DFT results

Pb2ScTaO6 (P4/mmm, No. 123) by DFT (PBEsol) -> computed band-gap energy 1.97 eV
BaB2HfO6 (R-3c, No. 167) by DD-PBE0 -> computed band-gap energy 8.02 eV
Ti6PtTe2 (P-62m) by r2SCAN meta-GGA -> computed band-gap energy 0.00 eV
HfPtSi (F-43m, No. 216) by PBE0 -> computed band-gap energy 2.39 eV
MgPd2Cd (Fm-3m) by DFT-LDA -> computed band-gap energy 0.00 eV
TaTi2C (P63/mmc, No. 194) by PBEsol+DMFT -> computed band-gap energy 0.00 eV
Al3GaSb2Bi2 (Fmm2, No. 42) by r2SCAN meta-GGA -> computed band-gap energy 0.50 eV
K2Li2SeTe (P4mm) by r2SCAN meta-GGA -> computed band-gap energy 3.01 eV